DFT results

When the (100) surface of CsAgCl2 in P4/nmm (9.9 Å film) is calculated with LDA, the surface energy σ is 0.3 J m-2.
When LiAlS2 in I-42d is calculated with PBEsol, the compression modulus is 48 GPa.
When Cd3ZnSTe2Se in Pm is calculated with B3PW91, the average volume per atom is 30 A^3/atom.
We ran HSE06 on La4Ni3Pt3Mn2Si8 in C2 and found that its density of states N(E) averaged over approximately EF ± 0.4 eV is 0.346 states/eV per atom, its spin polarization near the Fermi level is -1.50 %, its largest local magnetic moment (spin contribution) is 4.137 μ_B and its mixing energy relative to La2Ni3MnSi4 and La2Pt3MnSi4 in the P-4m2 structure is -3.545 meV per atom.
When the (110) facet of RhNiCuZn in F-43m (4.1 Å thick film) is calculated with r2SCAN, the magnetization M is 0.3 Bohr magnetons per atom.
We ran PBEsol on a neutral Sb monovacancy (V(Sb)) in Ti5TaSb2 in P-4m2 (32-atom supercell) and found that its density of states N(E) averaged over approximately EF ± 0.4 eV is 1.218 states/eV per atom.
We ran LDA on a neutral Sc monovacancy (V(Sc)) (next to 1 P and 4 S) in Sc8P3S4 in C2/m (30-atom supercell) and found that its density of states N(E) averaged over approximately EF ± 0.4 eV is 0.430 states/eV per atom.
When Tl3Ga3Se4Te2 in Cm is calculated with rVV10, the calculated VBM–CBM gap is 0.0 eV.